DFT results

HSE06-D3(BJ)//r2SCAN+rVV10 run on CuBr bulk in F-43m, etch reaction CuBr(s) + Hacac(g) → Cu(acac)(g) + HBr(g) (remark: only r2SCAN+rVV10 has a lab check's verdict) finished: overall reaction energy, normalised to the number of atoms removed = 3.19 eV
r2SCAN+rVV10 run on fluorinated anatase TiO2(001), with 4.7 terminal F per nm², after replacing 4.7 O per nm² by 2 F each, 1.28 nm² cell (remark: a rebuilt layer, which a real surface needn't reach; from a provisional projection) finished: back-bond strength as mean ICOHP before modification, Ti–O bonds that stay intact at surface Ti bonding to 1 added F = -4.25 eV, mean ICOHP of remaining titanium–oxygen back bonds after the modification at surface Ti attached to 1 added F = -4.39 eV
HISS run on substitutional fluorine impurity (F_O) in amorphous In-Ga-Zn-O of composition In:Ga:Zn = 1:1:4, on a fourfold-coordinated O site with Zn (1.97, 1.97 Å) and In (2.08, 2.48 Å) neighbors in the defect-free host (remark: a learned potential made the glass; not checked against measurements; one site in one model) finished: Fermi level, counted upwards from the conduction band minimum, at which the ion takes two electrons and parts into a neutral O vacancy and a distant ion (charge +1) = 0.15 eV
HSE run on N2 molecule at an interstitial site in amorphous InGaZnO with an In:Ga:Zn ratio of 1:2:1, mean over sites beside voids (remark: a learned potential made the glass; not checked against measurements; a lower hop is often missed; one hop doesn't show how mobile it is) finished: lowest single-hop migration barrier of N2 in charge state 0 = 2.14 eV
PBE0-D3(BJ)//ωB97X-D3(BJ) run on gas-phase dissociative ionization e⁻ + NbCl4(NEtMe) → NbCl3(NEtMe) + Cl⁺ + 2 e⁻ (remark: not checked against measurements) finished: Eth (thermochemical, 0 K) = 16.00 eV
LC-ωPBE-D3(BJ)/SMD//B3LYP-D4 run on the aqueous cleavage of the Si-Si bond of SiH2(SiH3)-SiH3 (a cluster model of silicon) by F⁻, 4 further explicit waters, etchant at 1 mol/L, associative path (remark: this method missed its lab check) finished: Gibbs energy change ΔG for forming the prereaction complex from the separated reactants at 25 °C = 32.1 kJ mol⁻¹, free energy of the Si–F bond-forming transition state TS1 relative to the isolated reactants at 25 °C = 70.0 kJ mol⁻¹, G_rel of the 1st intermediate (adduct, T = 25 °C, referenced to separated reactants) = 58.8 kJ mol⁻¹, Gibbs energy of the second transition state relative to the separated reactants (Si-O forms and Si-Si breaks, 25 °C) = 122.0 kJ/mol, second-intermediate free energy referenced to the free reactants (bond broken, entering group bonded to the centre, 25 °C) = 110.3 kJ mol⁻¹, relative free energy of TS3 (2 H transfers, 25 °C, isolated reactants = 0) = 119.7 kJ mol⁻¹
transition-state theory with Eckart tunneling on ωB97M-V//ωB97X-D3(BJ) run on the gas-phase protolysis Ti(N(CH3)2)3Cp + N2H4 → Ti(N(CH3)2)3(NH2NH) + CpH (remark: this method missed its lab check on rates; part of the path wasn't followed, so the barrier may be higher) finished: log10 of the per-collision reaction probability at 100 °C in the high-pressure limit = -17.1, log10 of the per-collision reaction probability at 200 °C in the high-pressure limit = -14.8, log10 of the per-collision reaction probability at 300 °C in the high-pressure limit = -13.2, log10 of the per-collision reaction probability at 400 °C in the high-pressure limit = -12.1
r2SCAN + T-matrix and Boltzmann transport run on MgO in Fm-3m, Re on Mg's site, charge -1, no free-carrier scattering, 1e20 defects/cm³ (remark: this method missed its lab check on dopants that give free carriers; the defect's scattering is probably a little low) finished: κL (300 K, boundary MFP 20 nm) = 15.0 W/mK, κL (300 K, boundary MFP 100 nm) = 21.2 W/mK, κL (300 K, boundary MFP 1000 nm) = 26.4 W/mK
r2SCAN+rVV10 run on clean Pd(111), surface Pd atom (bonded to 9 Pd, and to Si of the adsorbate; level with the adsorbate-free surface's top heavy atom; one of 5 alike) beside reacted Si2Cl6 (split into Cl3Si (on Pd), 2 × Cl (on Pd) and ClSi (on Pd)), coverage = 0.95/nm2 (remark: other products may be lower) finished: minimum Pd–Pd bond length = 2.69 Å, longest Pd–Pd bond length = 2.77 Å, Pd–Si bond length to the adsorbate = 2.38 Å
HSE06 on r2SCAN geometries run on amorphous In-Zn-O with In:Zn = 1:1, O atom (neighbours Zn at 1.94 Å (which has 3 O), Zn at 2.01 Å (4 O), In at 2.11 Å (5 O), In at 2.19 Å (6 O); 2.62 Å from the defect) at an O vacancy with one H 2.7 Å away (charge 0; as H on metal; the missing O was bonded to 2 In and 1 Zn; the metals nearest to the vacant site are In at 1.7 Å, Zn at 2.1 Å, In at 2.2 Å, In at 3.1 Å and Zn at 3.7 Å) (remark: a learned potential made the glass; this form is never the stable one in HSE06) finished: s-channel spin population in the atom's projector augmented-wave sphere = 0.004 electrons, p contribution to the atom's net spin in its projector augmented-wave (PAW) sphere = 0.035 electrons
PBE0-D3(BJ)/SMD//B3LYP-D4 with 12 explicit outer waters run on the aqueous equilibrium [Mn(H2O)6]³⁺ + C6H5O7³⁻ ⇌ [Mn(C6H5O7)(H2O)3] + 3 H2O, ligand, in any protonation state: citrate (remark: the same calculation in ωB97M-V/SMD missed its lab check; the method's mean absolute error on like measurements is 3.3 log units) finished: base-10 logarithm of the binding constant K at 25 °C = 23.9
HSE run on hexagonal La2O3 in P-3m1, Hf(La)-Sr(La) associate, charge +1, spin 1/2, about C1 symmetry, nucleus: Hf with 5 O at 2.01 to 2.12 Å, part of the defect, 3.1 Å from the atom with the most spin (remark: a lower, rearranged state exists) finished: spin-up minus spin-down electron count in the atom's Voronoi cell = -0.011 electrons, l = 1 component of the spin population in the atom's PAW sphere = -0.001 electrons, d contribution to the site's PAW-sphere spin magnetisation = -0.008 electrons
PW6B95-D3(BJ)//ωB97X-D3(BJ) run on the gas-phase abstraction SiH2I2 + F → SiHI2 + HF finished: enthalpy of reaction at 298 K = -204.4 kJ mol⁻¹
r²SCAN run on InGaZnO4 in a low-density amorphous state at 5.24 g/cm³, O atom (bonded to 2 In and 1 Zn; 3.53 Å from the defect) at an O vacancy with one H 2.6 Å away (charge -1; as H on metal; the missing O was bonded to 2 In and 2 Zn; the metals nearest to the vacant site are In at 1.6 Å, In at 2.0 Å, Zn at 2.2 Å, Zn at 2.3 Å and Ga at 3.4 Å) (remark: not checked against measurements; a learned potential made the glass; metals trap two of the electrons, and in HSE06 such forms are almost never as stable as charge +1; without the cell's charged background, about 0.2 eV higher per unit of positive charge; with the core hole its sign may differ) finished: initial-state contribution to the O 1s binding energy shift from the average over O atoms in the defect-free film = -0.47 eV, O 1s binding energy shift without final-state effects, relative to the same atom in the absence of the defect = 0.03 eV
r²SCAN run on sphalerite-type CdTe, P(Te)-H(i) associate, charge 0, C3v symmetry, local vibrational mode: the 3rd highest of 4, 2-fold degenerate (remark: the structure may be metastable in r2SCAN) finished: kinetic energy distribution (KED) fraction for the P atom in the defect = 0.81, kinetic energy distribution (KED) fraction for the H atom in the defect = 0.07, kinetic energy fraction of the mode localised on the largest contributor of the 3 Cd neighbours at 2.54 Å from the defect P = 0.04, fraction of the mode's kinetic energy on a Cd atom 2.54 Å from the defect's P atom (2nd largest fraction among 3 such atoms) = 0.04, 3rd highest kinetic energy distribution (KED) fraction among the 3 cadmium atoms 2.54 Å from the defect's phosphorus = 0.04
finite-field PBEsol run on H-passivated Si(111) surface with one H bonded to each top-layer Si, those unreacted Si-H bonds that were held in place (8 per cell) around the step Si-H* + HfCl4 → Si-HfCl3* + HCl, cell area 1.2 nm² (remark: not checked against measurements; the product may have lower forms; each bond is taken as a local mode) finished: post-reaction IR intensity summed over their stretching modes, with the field perpendicular to the surface = 46 km/mol